Computed values

Compound & Functional & Remark & Result \\
\hline
orthorhombic PtSi(011)/orthorhombic PtF4(110) interface & r2SCAN+rVV10 & this method failed a lab check: work of separation & work of separation 3.02 J/m² \\
Fe(110)/NbC(110) (rock salt type) interface & r2SCAN+rVV10 & - & work of separation 4.55 J/m²; work of adhesion (at most twice the metal's surface energy) 4.55 J/m²; contact angle 53 degrees; spacing 1.63 Å \\
P-6m2 TaN(10-10) on F-43m ZnSe(110) & r2SCAN+rVV10 & this method failed a lab check: work of separation & work of separation 0.34 J/m² \\
largely disordered Ni3Y on an a-Al2O3 substrate, interfacial oxygen 7 nm⁻² & r2SCAN with HSE06 band edges & a learned potential made the glass; doubtful & hole barrier 4.456 eV \\
zinc-blende AlSb(110) on top of rhombohedral CuAlO2(01-12) & r2SCAN+rVV10 with HSE06 band edges & - & valence offset (film less substrate) 2.17 eV; conduction offset (film less substrate) 0.23 eV \\
AgZn/O-terminated diamond(100) Schottky junction & r2SCAN with HSE06 band edges & this method failed its lab check & electron barrier 4.04 eV; hole barrier 1.25 eV \\
Pmc21 AlGaN2(010) on Fm-3m ZrN(100) & r2SCAN+rVV10 & this method missed its lab check & static permittivity of the film's bulk crystal along the normal 8.62; electronic permittivity of the film's bulk crystal along the normal 4.74 \\
orthorhombic ScAlN2(100) [wurtzite (11-20)] on top of tetragonal InGaSb2(100) [zincblende (110)] & r2SCAN+rVV10 with HSE06 band edges & - & valence offset (film less substrate) -2.44 eV; conduction offset (film less substrate) 1.66 eV \\